DFT results

HSE06-D3(BJ)//r2SCAN+rVV10 predicts that the reaction ZrH2* + 2 F* → Zr vacancy + ZrH2F2(g) at a top Zr atom (originally bonded to 6 F) on amorphous ZrF4 (surface area of 1.39 nm² per cell) (remark: not checked against measurements; one site of one small amorphous model) has a desorption energy of the etch product of 3.28 eV.

r2SCAN+rVV10 on r2SCAN geometries gives interstitial Mo in amorphous ZrSiO4 (energetically preferred site of each cell, arithmetic mean over cells) (remark: not checked against measurements; a learned potential made the glass) a transition level above valence band (+5/+4) of 1.61 eV, a transition level above valence band (+4/+3) of 2.01 eV, a transition level above valence band (+3/+2) of 2.07 eV, a transition level above valence band (+2/+1) of 3.22 eV and a transition level above valence band (+1/0) of 3.37 eV.

PBEsol with a finer k-mesh on r2SCAN+rVV10 geometries predicts that a short-circuited capacitor of tetragonal P4mm PbZr0.5Ti0.5O3(001) with Co-terminated CoAl(001) electrodes (16 cation planes thick, ending in (Zr,Ti)O2 below and PbO above, ordered alloy, CsCl-type CoAl strained to fit the film, abrupt single-domain model) (remark: not checked against measurements; an energy is sensitive to spin) has an energy difference between the polarities (polarized up minus down) of 0.10 J/m².

DFT-r2SCAN predicts that an O atom (of a hydroxyl; neighbours Ga at 1.88 Å (which has 4 O), In at 2.14 Å (4 O); H at 0.967 Å; 0.97 Å from the defect) at two interstitial H from a split H2 (charge 0; as one H on metal and a hydroxyl; the metals nearest to either H are Zn at 1.9 Å, In at 1.9 Å, Ga at 2.4 Å, In at 2.5 Å and Zn at 3.2 Å) in low-density non-crystalline InGaZnO4 (mass density 4.75 g/cm³) (remark: such values missed their lab check; a learned potential made the glass) has a quadrupole coupling C_Q of ¹⁷O of 7.59 MHz and a field-gradient asymmetry η of 0.74.